We ran r²SCAN+SOC on the neutral Pt vacancy in CaPtGa (P-6m2, No. 187) (supercell of 36 atoms) and found that its N(E) within ~0.4 eV of E_F is 0.534 states/eV per atom.
We ran DFT-PBEsol on the (001) surface of Zr2VN2 (C2/m) (11.0 Å film) and found that its surface energy is 2.64 J m⁻².
When Sr2Ca2Bi2S (I4/mmm) is calculated with PET-MAD-S 1.6 (machine-learned potential) (remark: without LO-TO splitting), the highest Γ-point phonon frequency is 380 cm⁻¹.
When the (010) surface of Pb5Se4Te (Immm) (9.3 Å film) is calculated with BEEF-vdW (remark: doubtful: it includes the strain energy of another functional's geometry), the surface energy is 0.27 J m⁻².
When MoCo3SiGe3 (P1) is calculated with PET-OMat-S (machine-learned potential), the transverse acoustic velocity v_T in polycrystalline form is 2.905 km/s and the Debye temperature from elastic constants is 409.0 K.
When the (001) surface of Sn4S5 (I4/m) (11.1 Å film) is calculated with DFT-PBEsol, the N(E) within ~0.2 eV of E_F is 0.457 states/eV per atom.
We ran DFT-HSE06 on a neutral Ag-on-Ni antisite (4-fold site) in AgNi5Te8 (I-4m2, No. 119) (supercell of 28 atoms) and found that its N(E) within ~0.4 eV of E_F is 0.499 states/eV per atom.
We ran MS-PBEl on a (010) thin film of Sc6SiSe5 (t_film ≈ 12 Å, surface ∥ parent {110}_cubic, outermost Sc → Y) and found that its calculated band-gap energy is 0.00 eV.